Calculated properties

Na3Bi2 [C2/c], +1.2% uniaxial strain along [100]
functional: r2SCAN
remark: doubtful
DOS near E_F (about ±0.2 eV): 0.284 states/eV per atom

FePtPdNi [P2/m], +4.5% uniaxial strain along [100]
functional: PBE
DOS near E_F (about ±0.2 eV): 1.112 states/eV per atom
average Fermi velocity: 2.919 10⁵ m/s
spin polarization near the Fermi level: -65.53 %
largest single-site spin moment (m_max): 3.170 Bohr magnetons
E_strain: 17.60 meV atom⁻¹
σ (uniaxial, tension positive): 8.559 GPa

NiPd₂RuGe₂ [P4̄m2, no. 115], biaxially strained by +1% in the (001) plane
functional: PBEsol
DOS near E_F (about ±0.2 eV): 0.766 states/eV per atom
E_strain: 1.616 meV atom⁻¹
mean in-plane stress σ_∥ (positive = tensile): 1.850 GPa

L12 Cu₃Au [Pm3̄m, no. 221]
functional: LAK
DOS near E_F (about ±0.2 eV): 0.306 states/eV per atom

VHfB₂ [Pmn2₁, no. 31], +2.25% [001]/[010] shear strain
functional: r2SCAN
DOS near E_F (about ±0.2 eV): 0.397 states/eV per atom
E_strain: 3.223 meV atom⁻¹
shearing stress (τ): 4.212 GPa

RuMo [P4/mmm, no. 123], using the NbRu cell parameters
functional: MS2
DOS near E_F (about ±0.2 eV): 1.674 states/eV per atom
average Fermi velocity: 3.863 10⁵ m/s

VBaO₂S [Pmm2, no. 25], uniaxial [010] strain of +1.5%
functional: PBEsol
DOS near E_F (about ±0.2 eV): 0.437 states/eV per atom
spin polarization near the Fermi level: 77.67 %
largest single-site spin moment (m_max): 0.720 Bohr magnetons

WSnS₄ [P2/m, no. 10]
functional: LDA (VWN)
remark: doubtful
DOS near E_F (about ±0.2 eV): 0.261 states/eV per atom